compound; space group; system; method; remark; result
B4 zinc monoxide; -; Ag_Zn–V_Zn pair, charge +1, spin 1, about C1 symmetry, nucleus: O with 3 Zn at 1.92 to 1.93 Å, 3.45 Å from the atom with the most spin; PBEsol on HSE06 geometries; the ground state is unsure; "isotropic ¹⁷O HFCC -2.31 MHz; electron–nuclear dipolar coupling constant T for ¹⁷O (A∥ = A_iso + 2T) -6.51 MHz; ¹⁷O C_Q 1.54 MHz; atomic spin population (Voronoi partitioning) 0.103 electrons"
alpha-quartz germanium(IV) oxide; P3121, trigonal; Hf_Ge–V_O pair, charge +1, spin 1/2, about C1 symmetry, nucleus: O with 2 Ge at 1.74 Å, 4.43 Å from the atom with the most spin; PBEsol on HSE06 geometries; this charge is never the stable one; "isotropic ¹⁷O HFCC -10.8 MHz; electron–nuclear dipolar coupling constant T for ¹⁷O (A∥ = A_iso + 2T) -1.30 MHz; ¹⁷O C_Q -7.38 MHz; atomic spin population (Voronoi partitioning) 0.009 electrons"
monoclinic zirconium(IV) oxide; -; Mg_Zr–Y_Zr pair, charge 0, spin 1/2, about C1 symmetry, nucleus: O with 3 Zr at 2.06 to 2.16 Å, 3.33 Å from the atom with the most spin; DFT-HSE06; -; "isotropic ¹⁷O HFCC -12.9 MHz; electron–nuclear dipolar coupling constant T for ¹⁷O (A∥ = A_iso + 2T) -10.9 MHz; ¹⁷O C_Q 0.65 MHz; η_EFG 0.75; atomic spin population (Voronoi partitioning) 0.062 electrons; s contribution to the site's PAW-sphere spin magnetisation 0.002 electrons"
A-lanthanum sesquioxide; -; Zr_La–V_O pair, charge 0, spin 1/2, on the O site with 4 La at a mean 2.39 Å, about Cs symmetry, nucleus: O with 1 Zr at 2.06 Å and 3 La at 2.37 to 2.46 Å, 2.06 Å from the atom with the most spin, mean of 2 alike; r2SCAN on HSE06 geometries; "this charge is never the stable one; in a test radical the isotropic part was over 25% off the all-electron value"; "isotropic ¹⁷O HFCC -3.65 MHz; electron–nuclear dipolar coupling constant T for ¹⁷O (A∥ = A_iso + 2T) -3.99 MHz"
alpha-aluminum(III) oxide; R-3c, rhombohedral; Se_O defect, charge +1, spin 1/2, about C2 symmetry, nucleus: O with 4 Al at 1.87 to 2.01 Å, 2.68 Å from the atom with the most spin, mean of 2 alike; PBEsol on HSE06 geometries; this charge is never the stable one; "isotropic ¹⁷O HFCC -8.41 MHz; electron–nuclear dipolar coupling constant T for ¹⁷O (A∥ = A_iso + 2T) -8.61 MHz; ¹⁷O C_Q 2.47 MHz; atomic spin population (Voronoi partitioning) 0.054 electrons"
monoclinic hafnium(IV) oxide; P21/c, monoclinic; C_O–Si_Hf pair, charge -1, spin 1/2, on the O site with 4 Hf at a mean 2.20 Å, about C1 symmetry, nucleus: O with 1 Si at 1.66 Å and 2 Hf at 2.06 to 2.14 Å, 2.74 Å from the atom with the most spin; PBEsol on HSE06 geometries; this charge is never the stable one; "isotropic ¹⁷O HFCC -5.32 MHz; electron–nuclear dipolar coupling constant T for ¹⁷O (A∥ = A_iso + 2T) -2.37 MHz; ¹⁷O C_Q -1.99 MHz; atomic spin population (Voronoi partitioning) 0.015 electrons"
tetragonal strontium titanium trioxide; -; Mg_Ti–V_O pair, charge +1, spin 1/2, on the O site with 4 Sr and 2 Ti at a mean 2.49 Å, about C1 symmetry, nucleus: O with 2 Ti at 1.95 to 2.23 Å and 3 Sr at 2.63 to 2.89 Å, with the most spin, mean of 2 alike; DD-PBE0 on HSE06 geometries; "this charge is never the stable one; some of the distortion may be the host's own"; "isotropic ¹⁷O HFCC -39.9 MHz; electron–nuclear dipolar coupling constant T for ¹⁷O (A∥ = A_iso + 2T) -72.0 MHz; ¹⁷O C_Q -7.03 MHz; atomic spin population (Voronoi partitioning) 0.457 electrons"
MgO; Fm-3m; N on O's site next to Na on Mg's site, charge -1, spin 1/2, about C4v symmetry, nucleus: O with 5 Mg at 2.00 to 2.09 Å and 1 Na at 2.22 Å, 3.11 Å from the atom with the most spin, mean of 4 alike; DFT-HSE06; -; "isotropic ¹⁷O HFCC -2.80 MHz; electron–nuclear dipolar coupling constant T for ¹⁷O (A∥ = A_iso + 2T) -2.06 MHz; ¹⁷O C_Q 1.26 MHz; η_EFG 0.00; atomic spin population (Voronoi partitioning) 0.010 electrons; net p-electron spin within the atom's projector augmented-wave sphere 0.009 electrons"